Calculated properties

Compound  Space group  Case  Theory  Remark  Result
Si  -  cadmium substitutional, net spin 3 μB at charge +1 and 2 μB at charge 0  HSE06  the spin is unsure  (1+/0) level relative to the valence band maximum 0.18 eV; donor ionization energy (1+/0) 0.95 eV
α-Al2O3  No. 167  defect pair of nitrogen substituting for oxygen and calcium substituting for aluminum, in its lowest form at each charge  HSE06  the pair may not be bound; not checked against measurements  (1-/2-) level relative to the valence band maximum 4.17 eV; pressure coefficient of the (-1/-2) transition level relative to the valence band maximum 12 meV/GPa; rate of change with pressure of EC − ET for the (-1/-2) level 39 meV/GPa
ordered Hf0.5Zr0.5O2  No. 7  defect pair of titanium substituting for hafnium and carbon substituting for oxygen, an ordered alloy, in its lowest form at each charge  HSE06  its two charges lie on unlike sites or axes; not checked against measurements  (2+/2-) level relative to the valence band maximum 3.32 eV; pressure coefficient of the (+2/-2) transition level relative to the valence band maximum 6 meV/GPa; rate of change with pressure of EC − ET for the (+2/-2) level 4 meV/GPa
monoclinic HfO2  -  defect pair of titanium substituting for hafnium and strontium substituting for hafnium, in its lowest form at each charge  DD-r2SCAN  the pair may not be bound; not checked against measurements  (2-/3-) level relative to the valence band maximum 4.80 eV; pressure coefficient of the (-2/-3) transition level relative to the valence band maximum 24 meV/GPa; rate of change with pressure of EC − ET for the (-2/-3) level -16 meV/GPa